Crystal  Space group  Case  Functional  Remark  Result
LaPt4Zn2  I4/mmm  -  DFT (PBEsol)  -  formation energy from the elements -0.63 eV per atom
YLaIrZn  F4̄3m  -  r2SCAN-L  -  average volume per atom 22.8 Å³/atom
Ni₂PtAu₉  C2/m  -  EAM (force field)  -  shear sound speed (polycrystalline) 1.361 km s⁻¹; θ_D^el 182.7 K
Zr₂V₂C₃Si  Imm2  in the Zr₂Ta₂C₃Si lattice  DFT (r2SCAN)  -  D(E) averaged from about 0.2 eV below to about 0.2 eV above E_F 0.469 states/eV per atom
LaAg4In  Cmmm  -  PET-OMAD-S (machine-learned potential)  -  lowest optical phonon frequency at Γ (imaginary shown as negative) -36.76 1/cm
Pt2Mg3In  Pn-3m  -  PET-OMat-S (machine-learned potential)  -  average volume per atom 21.2 Å³/atom
SiSTe  R3̄m  +0.75% equibiaxial strain in (0001)  r2SCAN+D3(BJ)  -  average volume per atom 22.8 Å³/atom
ordered Na₀.₅Li₁.₅BeS₂  Cm  -  hybrid DFT (HSE06)  -  average volume per atom 15.7 Å³/atom
Sc₂Ag₃  I4/mmm  under an applied pressure of 2.5 GPa  DFT (PBEsol)  without LO-TO splitting  ω_max(Γ) 242 1/cm
BaCaAsF  P4/nmm  -  DFT (PBEsol)  -  formation energy from the elements -2.13 eV per atom
AgAlSnS₄  I4̄  -0.8% equibiaxial strain in (001)  DFT (LDA)  -  strain-induced change in total energy 0.363 meV per atom; average in-plane normal stress (+ tensile, − compressive) -0.290 GPa
La₂S₂Po  C2/m  -  DFT (r2SCAN)  -  average volume per atom 31.4 Å³/atom
MoTi₃C₄  I4/mmm  -  mBEEF  -  average volume per atom 10.0 Å³/atom
CrPt₂  Immm  -  hybrid DFT (HSE06)  not the ground state; doubtful  average volume per atom 13.8 Å³/atom
Zr3ON  R32  -  LAK  doubtful: it includes the strain energy of another functional's geometry  formation energy from the elements -1.89 eV per atom
AgAlSe2  P3m1  +1.5% uniaxial strain along [1-100]  hybrid DFT (HSE06)  -  ⟨ε_⊥⟩ -0.404 %